## rhombohedral CdHfO3 (space group R-3), P = 6 GPa
r2SCAN results
atomic volume: 13 Å³/atom

## rhombohedral ordered Hg0.5Zn0.5S0.5Se0.5 (space group R3m), +3% isotropic strain within the (0001) plane
PBEsol results
atomic volume: 25 Å³/atom

## hexagonal Co5Rh (space group P-62m)
PBEsol results
atomic volume: 11 Å³/atom

## tetragonal AgBa2CoN (space group P4/mmm)
PBEsol results
atomic volume: 23 Å³/atom

## tetragonal Ag2CdS4Si (space group I-42m)
PET-MAD-S 1.6 (machine-learned potential) results
atomic volume: 22 Å³/atom

## tetragonal Au5Mn3 (space group P4/mmm)
r2SCAN results
atomic volume: 17 Å³/atom

## hexagonal La3NbSb5 (space group P63/mcm)
PBEsol results
atomic volume: 27 Å³/atom

## CoPtSi (space group P63/mmc)
r2SCAN results
atomic volume: 12 Å³/atom